{"formula": "reaction RhCp(CO)2* → Rh(CO)2* + (Cp)* on Rh(111)", "xc": "harmonic transition-state theory on RPBE//rev-vdW-DF2", "remark": "it probably has a faster way to split; DFT didn't follow the whole path", "decadic logarithm of the forward rate coefficient in s⁻¹ at 200 °C": 6.4, "decadic logarithm of the forward rate coefficient in s⁻¹ at 300 °C": 7.4, "decadic logarithm of the forward rate coefficient in s⁻¹ at 400 °C": 8.2, "base-10 logarithm of the per-site reverse rate constant in s⁻¹ at 300 °C and unit coverages": 6.1, "log10 of the reactive uptake coefficient per gas-surface collision at T = 300 °C": 0.0}
{"formula": "elementary step *SiI3N(C(CH3)(NCH(CH3)2))(CH(CH3)2) → *iPr-amd + *SiI3 on CoSi(100) (Co/Si-terminated)", "case": "iPr-amd: N,N'-diisopropylacetamidinate", "xc": "harmonic transition-state theory on RPBE//rev-vdW-DF2", "remark": "an adsorbate has partly split; a lower, chelated state may have been missed; only an estimate, as no saddle converged", "decadic logarithm of the forward rate coefficient in s⁻¹ at 200 °C": -3.3, "decadic logarithm of the forward rate coefficient in s⁻¹ at 300 °C": -0.4, "decadic logarithm of the forward rate coefficient in s⁻¹ at 400 °C": 1.7}
{"formula": "decomposition of adsorbed SiClN(C(CH3)(NCH3))(CH3) to adsorbed SiN(C(CH3)(NCH3))(CH3) and an adsorbed chlorine atom on the silicon-terminated (011) surface of IrSi (indexed with b < a < c)", "xc": "harmonic transition-state theory on RPBE//rev-vdW-DF2", "remark": "the saddle has no imaginary mode on a rigid slab", "decadic logarithm of the forward rate coefficient in s⁻¹ at 200 °C": 6.8, "decadic logarithm of the forward rate coefficient in s⁻¹ at 300 °C": 7.7, "decadic logarithm of the forward rate coefficient in s⁻¹ at 400 °C": 8.4, "base-10 logarithm of the per-site reverse rate constant in s⁻¹ at 300 °C and unit coverages": 4.3}
{"formula": "surface reaction CH3I(ads) → CH3(ads) + I(ads) on C49-TiSi2(021) with Si termination (lattice parameters a < c < b)", "xc": "harmonic transition-state theory on optB88-vdW//rev-vdW-DF2", "remark": "the same calculation in rev-vdW-DF2 missed its lab check on barriers", "decadic logarithm of the forward rate coefficient in s⁻¹ at 200 °C": 7.3, "decadic logarithm of the forward rate coefficient in s⁻¹ at 300 °C": 8.3, "decadic logarithm of the forward rate coefficient in s⁻¹ at 400 °C": 9.0, "base-10 logarithm of the per-site reverse rate constant in s⁻¹ at 300 °C and unit coverages": -8.4, "log10 of the reactive uptake coefficient per gas-surface collision at T = 300 °C": -2.5}
{"formula": "SiH3I(ads) → SiH2I(ads) + H(ads) on Si-terminated Mo3Si(110)", "xc": "harmonic transition-state theory on r2SCAN+rVV10//rev-vdW-DF2", "remark": "the same calculation in rev-vdW-DF2 missed its lab check on barriers; it probably has a faster way to split", "decadic logarithm of the forward rate coefficient in s⁻¹ at 200 °C": 9.1, "decadic logarithm of the forward rate coefficient in s⁻¹ at 300 °C": 10.0, "decadic logarithm of the forward rate coefficient in s⁻¹ at 400 °C": 10.6, "log10 of the reactive uptake coefficient per gas-surface collision at T = 300 °C": 0.0}
{"formula": "*Al(CH3)3Br → *Al(CH3)2Br + *CH3 on the Al-terminated (110) facet of Al3Ti", "xc": "harmonic transition-state theory on r2SCAN+rVV10//rev-vdW-DF2", "remark": "the same calculation in rev-vdW-DF2 missed its lab check on barriers; only an estimate, as no saddle converged; further bonds break past the saddle", "decadic logarithm of the forward rate coefficient in s⁻¹ at 200 °C": 8.6, "decadic logarithm of the forward rate coefficient in s⁻¹ at 300 °C": 9.3, "decadic logarithm of the forward rate coefficient in s⁻¹ at 400 °C": 9.8}
{"formula": "reaction CH2C* → CHC* + H* on Si-terminated ZrSi2(021) (axes c < a < b)", "xc": "harmonic transition-state theory on RPBE//rev-vdW-DF2", "decadic logarithm of the forward rate coefficient in s⁻¹ at 200 °C": 3.0, "decadic logarithm of the forward rate coefficient in s⁻¹ at 300 °C": 4.7, "decadic logarithm of the forward rate coefficient in s⁻¹ at 400 °C": 5.9, "base-10 logarithm of the per-site reverse rate constant in s⁻¹ at 300 °C and unit coverages": 4.5}
{"formula": "*SiCl2CH2CHCH2 → *CH2CHCH2 + *SiCl2 on the Si-terminated (111) facet of CoSi2", "xc": "harmonic transition-state theory on RPBE//rev-vdW-DF2", "decadic logarithm of the forward rate coefficient in s⁻¹ at 200 °C": 9.2, "decadic logarithm of the forward rate coefficient in s⁻¹ at 300 °C": 10.1, "decadic logarithm of the forward rate coefficient in s⁻¹ at 400 °C": 10.7, "base-10 logarithm of the per-site reverse rate constant in s⁻¹ at 300 °C and unit coverages": 10.1}
{"formula": "chlorine transfer from adsorbed SiClI3 to the Si-terminated TiSi(210) surface (b < c < a setting) to form adsorbed SiI3", "xc": "harmonic transition-state theory on rev-vdW-DF2", "remark": "this method missed its lab check on barriers; an adsorbate has partly split; an earlier saddle may be higher; it probably has a faster way to split; no saddle was found on the path", "decadic logarithm of the forward rate coefficient in s⁻¹ at 200 °C": 13.0, "decadic logarithm of the forward rate coefficient in s⁻¹ at 300 °C": 13.1, "decadic logarithm of the forward rate coefficient in s⁻¹ at 400 °C": 13.1, "base-10 logarithm of the per-site reverse rate constant in s⁻¹ at 300 °C and unit coverages": 7.3}
{"formula": "the reaction AlBrI2* → AlBrI* + I* on Al-terminated γ-TiAl(110)", "xc": "harmonic transition-state theory on rev-vdW-DF2", "remark": "this method missed its lab check on barriers; the saddle is mainly another motion than the bond's breaking", "decadic logarithm of the forward rate coefficient in s⁻¹ at 200 °C": 12.0, "decadic logarithm of the forward rate coefficient in s⁻¹ at 300 °C": 12.0, "decadic logarithm of the forward rate coefficient in s⁻¹ at 400 °C": 12.0, "base-10 logarithm of the per-site reverse rate constant in s⁻¹ at 300 °C and unit coverages": 11.5, "log10 of the reactive uptake coefficient per gas-surface collision at T = 300 °C": 0.0}
{"formula": "Ti(HCl)(NH)Cl* fragmentation step giving Ti(NH)Cl* + HCl* on a TiN(100) slab with an N/Ti mixed termination", "xc": "harmonic transition-state theory on r2SCAN+rVV10//rev-vdW-DF2", "remark": "the same calculation in rev-vdW-DF2 missed its lab check on barriers; freeing the products takes more than this barrier; a reactant or product has no intact minimum", "decadic logarithm of the forward rate coefficient in s⁻¹ at 200 °C": 12.1, "decadic logarithm of the forward rate coefficient in s⁻¹ at 300 °C": 12.2, "decadic logarithm of the forward rate coefficient in s⁻¹ at 400 °C": 12.2}
{"formula": "the reaction Si2Cl6* → SiCl2SiCl3* + Cl* on Si-terminated tetragonal MoSi2(112) precovered with 9.7 O per nm²", "case": "1.24 nm² cell", "xc": "harmonic transition-state theory on rev-vdW-DF2", "remark": "this method missed its lab check on clean surfaces' barriers; the surface itself rearranges; the layer rearranges into a lower form than its reference; the layer has a lower arrangement that the search missed; counts from the reactant's rearranged layer; the search may have missed a lower arrangement of the layer; may include a further rebuilding of the surface; the barrier may be too low, as DFT didn't follow the whole path", "decadic logarithm of the forward rate coefficient in s⁻¹ at 200 °C": 1.7, "decadic logarithm of the forward rate coefficient in s⁻¹ at 300 °C": 3.7, "decadic logarithm of the forward rate coefficient in s⁻¹ at 400 °C": 5.1, "base-10 logarithm of the per-site reverse rate constant in s⁻¹ at 300 °C and unit coverages": -6.5}
{"formula": "surface reaction SiCl3OCH(CH2N(CH3)2)(CH3)(ads) → SiCl2OCH(CH2N(CH3)2)(CH3)(ads) + Cl(ads) on δ-Ni2Si(100) (Ni termination, b < a < c setting)", "xc": "harmonic transition-state theory on RPBE//rev-vdW-DF2", "remark": "it probably has a faster way to split; DFT didn't follow the whole path", "decadic logarithm of the forward rate coefficient in s⁻¹ at 200 °C": 6.0, "decadic logarithm of the forward rate coefficient in s⁻¹ at 300 °C": 7.1, "decadic logarithm of the forward rate coefficient in s⁻¹ at 400 °C": 7.8, "base-10 logarithm of the per-site reverse rate constant in s⁻¹ at 300 °C and unit coverages": -2.2, "log10 of the reactive uptake coefficient per gas-surface collision at T = 300 °C": -12.5}
{"formula": "OOH(ads) → O2(ads) + H(ads) on the W(110) surface", "xc": "harmonic transition-state theory on optB88-vdW//rev-vdW-DF2", "remark": "the same calculation in rev-vdW-DF2 missed its lab check on barriers; only an estimate, as no saddle converged", "decadic logarithm of the forward rate coefficient in s⁻¹ at 200 °C": 10.8, "decadic logarithm of the forward rate coefficient in s⁻¹ at 300 °C": 11.2, "decadic logarithm of the forward rate coefficient in s⁻¹ at 400 °C": 11.4}
{"formula": "the reaction SiI2N(C(CH3)(NCH(CH3)2))(CH(CH3)2)* → iPr-amd* + SiI2* on Ni/Si-terminated NiSi(111)", "case": "iPr-amd: N,N'-diisopropylacetamidinate", "xc": "harmonic transition-state theory on RPBE//rev-vdW-DF2", "remark": "close to its periodic image, so may depend on the cell's size; further bonds break past the saddle", "decadic logarithm of the forward rate coefficient in s⁻¹ at 200 °C": 2.7, "decadic logarithm of the forward rate coefficient in s⁻¹ at 300 °C": 4.5, "decadic logarithm of the forward rate coefficient in s⁻¹ at 400 °C": 5.8}
{"formula": "H atom transfer from adsorbed HN(CH3)2 to the Al-terminated θ-CuAl2(001) surface, leaving N(CH3)2*", "xc": "harmonic transition-state theory on rev-vdW-DF2", "remark": "this method missed its lab check on barriers", "decadic logarithm of the forward rate coefficient in s⁻¹ at 200 °C": 5.9, "decadic logarithm of the forward rate coefficient in s⁻¹ at 300 °C": 7.2, "decadic logarithm of the forward rate coefficient in s⁻¹ at 400 °C": 8.2, "base-10 logarithm of the per-site reverse rate constant in s⁻¹ at 300 °C and unit coverages": 6.2, "log10 of the reactive uptake coefficient per gas-surface collision at T = 300 °C": -0.2}
{"formula": "elementary step H2* → 2H* on Ru(0001) with an O precoverage of 7.9 × 10¹⁴ atoms/cm²", "case": "lateral cell area: 1.02 nm²", "xc": "harmonic transition-state theory on r2SCAN+rVV10//rev-vdW-DF2", "remark": "the same calculation in rev-vdW-DF2 missed its lab check on clean surfaces' barriers", "decadic logarithm of the forward rate coefficient in s⁻¹ at 200 °C": 11.9, "decadic logarithm of the forward rate coefficient in s⁻¹ at 300 °C": 12.1, "decadic logarithm of the forward rate coefficient in s⁻¹ at 400 °C": 12.2, "base-10 logarithm of the per-site reverse rate constant in s⁻¹ at 300 °C and unit coverages": 11.0, "log10 of the reactive sticking coefficient at 300 °C, neglecting site blocking by the layer": 0.0}
{"formula": "the reaction Mo(CH2CHCH2)* + H* → Mo* + CH3CHCH2* on Mo(110)", "xc": "harmonic transition-state theory on optB88-vdW//rev-vdW-DF2", "remark": "the same calculation in rev-vdW-DF2 missed its lab check on barriers", "log10(kf/s⁻¹) at 200 °C, per site at unit coverages": 0.7, "log10(kf/s⁻¹) at 300 °C, per site at unit coverages": 2.9, "log10(kf/s⁻¹) at 400 °C, per site at unit coverages": 4.5, "base-10 logarithm of the per-site reverse rate constant in s⁻¹ at 300 °C and unit coverages": 7.4}
{"formula": "the reaction Al(C2H5)3Br* + TaBr4* → Al(C2H5)2Br* + Ta(C2H5)Br4* on Al-terminated Al3Ta(110)", "xc": "harmonic transition-state theory on RPBE//rev-vdW-DF2", "remark": "the barrier may be too low, as DFT didn't follow the whole path", "log10(kf/s⁻¹) at 200 °C, per site at unit coverages": -11.5, "log10(kf/s⁻¹) at 300 °C, per site at unit coverages": -7.3, "log10(kf/s⁻¹) at 400 °C, per site at unit coverages": -4.4, "base-10 logarithm of the per-site reverse rate constant in s⁻¹ at 300 °C and unit coverages": 0.4}
{"formula": "CH3CHCHC(ads) → CH2CHCHC(ads) + H(ads) on Si-terminated NbSi2(10-12)", "xc": "harmonic transition-state theory on RPBE//rev-vdW-DF2", "decadic logarithm of the forward rate coefficient in s⁻¹ at 200 °C": 0.7, "decadic logarithm of the forward rate coefficient in s⁻¹ at 300 °C": 2.9, "decadic logarithm of the forward rate coefficient in s⁻¹ at 400 °C": 4.5, "base-10 logarithm of the per-site reverse rate constant in s⁻¹ at 300 °C and unit coverages": 6.2}
{"formula": "the reaction Ru(Cp)* + H* → Ru* + CpH* on Ru/Si-terminated CsCl-type RuSi(110)", "xc": "harmonic transition-state theory on r2SCAN+rVV10//rev-vdW-DF2", "remark": "the same calculation in rev-vdW-DF2 missed its lab check on barriers; the saddle is only one stage's, and another may be higher; DFT didn't follow the whole path", "log10(kf/s⁻¹) at 200 °C, per site at unit coverages": -20.0, "log10(kf/s⁻¹) at 300 °C, per site at unit coverages": -14.4, "log10(kf/s⁻¹) at 400 °C, per site at unit coverages": -10.4, "base-10 logarithm of the per-site reverse rate constant in s⁻¹ at 300 °C and unit coverages": -0.8}
{"formula": "reaction Mo(NH2)* → Mo* + NH2* on Mo/N-terminated β-Mo2N(001)", "xc": "harmonic transition-state theory on r2SCAN+rVV10//rev-vdW-DF2", "remark": "the same calculation in rev-vdW-DF2 missed its lab check on barriers", "decadic logarithm of the forward rate coefficient in s⁻¹ at 200 °C": 4.4, "decadic logarithm of the forward rate coefficient in s⁻¹ at 300 °C": 5.8, "decadic logarithm of the forward rate coefficient in s⁻¹ at 400 °C": 6.9, "base-10 logarithm of the per-site reverse rate constant in s⁻¹ at 300 °C and unit coverages": 11.0}
{"formula": "SiHCl(ads) → SiH(ads) + Cl(ads) on the Co(0001) surface", "xc": "harmonic transition-state theory on r2SCAN+rVV10//rev-vdW-DF2", "remark": "the same calculation in rev-vdW-DF2 missed its lab check on barriers", "decadic logarithm of the forward rate coefficient in s⁻¹ at 200 °C": 12.1, "decadic logarithm of the forward rate coefficient in s⁻¹ at 300 °C": 12.1, "decadic logarithm of the forward rate coefficient in s⁻¹ at 400 °C": 12.2, "base-10 logarithm of the per-site reverse rate constant in s⁻¹ at 300 °C and unit coverages": 7.5}
{"formula": "reaction C2H5* + O* → C2H4* + OH* on the Ir(111) surface", "xc": "harmonic transition-state theory on RPBE//rev-vdW-DF2", "log10(kf/s⁻¹) at 200 °C, per site at unit coverages": -1.1, "log10(kf/s⁻¹) at 300 °C, per site at unit coverages": 1.2, "log10(kf/s⁻¹) at 400 °C, per site at unit coverages": 2.9, "base-10 logarithm of the per-site reverse rate constant in s⁻¹ at 300 °C and unit coverages": 2.3}